Task: estimate the DFT (r2SCAN) result for lithium-site zirconium in trigonal lithium niobate (remark: this charge state isn't settled).
Answer: d_min(Zr–O), q = +2 2.02 angstrom and magnitude of the Zr displacement from its lattice site for defect charge +2 0.08 angstrom

Q: What does DD-RSH-CAM give for titanium-site zirconium in rutile titanium dioxide (remark: this charge state isn't settled)?
A: The d_min(Zr–O), q = +2 is 1.96 angstrom, the magnitude of the Zr displacement from its lattice site for defect charge +2 is 0.46 angstrom, the d_min(Zr–O), q = 0 is 2.06 angstrom and the magnitude of the Zr displacement from its lattice site for defect charge 0 is 0.01 angstrom.

Task: estimate the hybrid DFT (HSE06) result for indium-site zirconium in indium gallium zinc oxide in R3m.
Answer: d_min(Zr–O), q = +1 2.09 angstrom and magnitude of the Zr displacement from its lattice site for defect charge +1 0.23 angstrom

Task: estimate the hybrid DFT (HSE06) result for lithium-site zirconium in ferroelectric lithium tantalate.
Answer: d_min(Zr–O), q = +3 2.03 angstrom, magnitude of the Zr displacement from its lattice site for defect charge +3 0.05 angstrom, d_min(Zr–O), q = +1 2.10 angstrom and magnitude of the Zr displacement from its lattice site for defect charge +1 0.27 angstrom

Task: estimate the DFT (r2SCAN) result for copper-site zirconium in cuprous oxide in Pn-3m.
Answer: d_min(Zr–O), q = +3 2.01 angstrom, magnitude of the Zr displacement from its lattice site for defect charge +3 1.25 angstrom, d_min(Zr–O), q = +1 2.01 angstrom and magnitude of the Zr displacement from its lattice site for defect charge +1 1.65 angstrom

Task: estimate the DFT (r2SCAN) result for hafnium-site zirconium in hafnium oxide in Pca21 (remark: this charge state isn't settled).
Answer: d_min(Zr–O), q = +1 2.03 angstrom and magnitude of the Zr displacement from its lattice site for defect charge +1 0.10 angstrom

Task: estimate the DFT (r2SCAN) result for hafnium-site zirconium in hafnon (hafnium silicate).
Answer: d_min(Zr–O), q = -1 2.19 angstrom and magnitude of the Zr displacement from its lattice site for defect charge -1 0.00 angstrom

Q: What does DFT (r2SCAN) give for aluminum-site zirconium in alpha-alumina?
A: The d_min(Zr–O), q = 0 is 1.99 angstrom, the magnitude of the Zr displacement from its lattice site for defect charge 0 is 0.18 angstrom, the d_min(Zr–O), q = -1 is 2.09 angstrom and the magnitude of the Zr displacement from its lattice site for defect charge -1 is 0.17 angstrom.

Task: estimate the hybrid DFT (HSE06) result for Zr on Ba's site in tetragonal BaTiO3 in P4mm (remark: the perfect host is probably unstable at 0 K).
Answer: d_min(Zr–O), q = +2 2.03 angstrom, magnitude of the Zr displacement from its lattice site for defect charge +2 0.85 angstrom, d_min(Zr–O), q = +1 2.00 angstrom and magnitude of the Zr displacement from its lattice site for defect charge +1 0.84 angstrom

Task: estimate the DD-RSH-CAM result for silicon-site zirconium in disilicon dinitride oxide in Cmc21.
Answer: d_min(Zr–O), q = +1 1.96 angstrom, magnitude of the Zr displacement from its lattice site for defect charge +1 0.27 angstrom, d_min(Zr–O), q = 0 1.90 angstrom, magnitude of the Zr displacement from its lattice site for defect charge 0 0.21 angstrom, d_min(Zr–O), q = -1 1.93 angstrom and magnitude of the Zr displacement from its lattice site for defect charge -1 0.35 angstrom

Q: What does hybrid DFT (HSE06) give for yttrium-site zirconium in YAG (YAG)?
A: The d_min(Zr–O), q = +1 is 2.18 angstrom, the magnitude of the Zr displacement from its lattice site for defect charge +1 is 0.00 angstrom, the d_min(Zr–O), q = 0 is 2.26 angstrom, the magnitude of the Zr displacement from its lattice site for defect charge 0 is 0.00 angstrom, the d_min(Zr–O), q = -1 is 2.29 angstrom and the magnitude of the Zr displacement from its lattice site for defect charge -1 is 0.06 angstrom.

Task: estimate the DFT (r2SCAN) result for Zr on Ga's site in beta-Ga2O3 in C2/m (on the 4i site with 6 O neighbours at a mean 2.00 Å).
Answer: d_min(Zr–O), q = +1 2.03 angstrom and magnitude of the Zr displacement from its lattice site for defect charge +1 0.12 angstrom

Q: What does DFT (r2SCAN) give for Zr on Ta's site in B-Ta2O5 in C2/c?
A: The d_min(Zr–O), q = +1 is 1.95 angstrom, the magnitude of the Zr displacement from its lattice site for defect charge +1 is 0.27 angstrom, the d_min(Zr–O), q = 0 is 1.98 angstrom and the magnitude of the Zr displacement from its lattice site for defect charge 0 is 0.14 angstrom.

Task: estimate the hybrid DFT (HSE06) result for scandium-site zirconium in bixbyite scandium oxide (lattice site of multiplicity 8 and Wyckoff letter a, bonded to 6 O, bond lengths averaging 2.12 Å).
Answer: d_min(Zr–O), q = +1 2.09 angstrom, magnitude of the Zr displacement from its lattice site for defect charge +1 0.00 angstrom, d_min(Zr–O), q = 0 2.12 angstrom, magnitude of the Zr displacement from its lattice site for defect charge 0 0.16 angstrom, d_min(Zr–O), q = -1 2.09 angstrom and magnitude of the Zr displacement from its lattice site for defect charge -1 0.28 angstrom